{"formula": "CsLaTi2O6", "sg": "P4/mmm", "xc": "HSEsol", "theoretical minimum direct band gap [eV]": 2.990}
{"formula": "SrAsP", "sg": "Pna21", "xc": "DD-RSH-CAM", "theoretical minimum direct band gap [eV]": 1.955}
{"formula": "Ag2HgSnSe2Te2", "sg": "C2", "xc": "DFT (LDA)", "remark": "doubtful: the gap is so narrow that the bands may be crossed or inverted", "theoretical minimum direct band gap [eV]": 0.025}
{"formula": "Sb7O5F11", "sg": "C2", "case": "at 7.5 GPa", "xc": "evGW0@r2SCAN", "theoretical minimum direct band gap [eV]": 5.648}
{"formula": "HgIn4Sb4Se", "sg": "R3m", "case": "in the unit cell of HgIn4Sb4S", "xc": "hybrid DFT (HSE06)", "theoretical minimum direct band gap [eV]": 0.235}
{"formula": "GeSiO4", "sg": "Fdd2", "case": "-1.5% uniaxial strain along [001]", "xc": "hybrid DFT (HSE06)", "theoretical minimum direct band gap [eV]": 6.483}
{"formula": "MgZnCo4S8", "sg": "F-43m", "case": "-3% biaxial strain in the (111) plane", "xc": "hybrid DFT (HSE06)", "theoretical minimum direct band gap [eV]": 2.232, "strain energy E_s [meV/atom]": 21.71, "mean biaxial stress (tension positive) [GPa]": -7.246}
{"formula": "CsLuCl2Br2", "sg": "R3m", "case": "at 1 GPa", "xc": "DFT (r2SCAN)", "theoretical minimum direct band gap [eV]": 4.927}